At the DFT (r2SCAN) level, C3GeSi4 (space group No. 38) (+2% strain applied along the [001] axis) shows a cell parameter a of 3.192 Å, a b-axis lattice constant of 6.628 Å, a c-axis length of 9.628 Å, a density of 3.603 g/cm³, a ⟨d_NN⟩ of 1.962 Å and a shortest Ge nearest-neighbour distance of 2.224 Å.